Calculated properties

Compound	Space group	Method	Remark	Bulk modulus B [GPa]
Ni12CoFe3	P4/mmm	EAM (force field)	-	165
PbSn2Fe2V	Cmmm	PET-OMat-S (machine-learned potential)	-	84
Ni5Mn2Cr	I4/mmm	DFT (PBEsol)	doubtful	198
Zr2Ge	P-62m	SevenNet-l3i5 (machine-learned potential)	-	116
Ag3K2RbC6	C2/m	MACE-MPA-0 (machine-learned potential)	-	36
ordered MgSi0.5Ge0.5O3	C2/m	rigid-ion Morse (force field)	-	203
PdTi2Ge2	P4/mbm	PET-OMAD-S (machine-learned potential)	-	138
AgCsTeCl6	P312	DFT (PBEsol)	-	13
GaInAl4P4As2	Cm	MACE-MPA-0 (machine-learned potential)	-	85
PdCo3	P63/mmc	DFT (PBEsol)	-	224
ordered Mg0.25Hg0.25Zn0.5S	R3m	PET-OMat-S (machine-learned potential)	-	59
Ga4Co5Fe	P4/mmm	r2SCAN meta-GGA	doubtful	189
ordered Mg0.5Cd0.25Zn0.25O	Cmmm	MACE-MPA-0 (machine-learned potential)	-	147
NbZr5B5	C2/m	MACE-MPA-0 (machine-learned potential)	-	150
ordered Mg0.125Cd0.5Zn0.375S	P3m1	PET-OMat-S (machine-learned potential)	-	57
ordered Al0.5Ga0.5SnTe	P2/m	r2SCAN+D3(BJ)	-	27
Pd4Pt2Cu2Fe	Imm2	EAM (force field)	-	194
GaNaSi	P63/mmc	SevenNet-0 (machine-learned potential)	-	31
zinc metatitanate (ZnTiO3)	Cmc21	rigid-ion Morse (force field)	doubtful: it relaxed to a cell whose proportions differ from the given one's by over 8%	180
Cu3CoPd4O8	R-3m	CHGNet 0.3.0 (machine-learned potential)	-	145
Al4CuTi	I4/mmm	DFT (PBEsol)	-	82
Sr3STeSe	P2/m	SevenNet-0 (machine-learned potential)	-	39
ordered In0.6Ga0.4P	C2	DFT (PBEsol)	-	72
Cu9ScCa2	C2/m	DFT (PBEsol)	-	99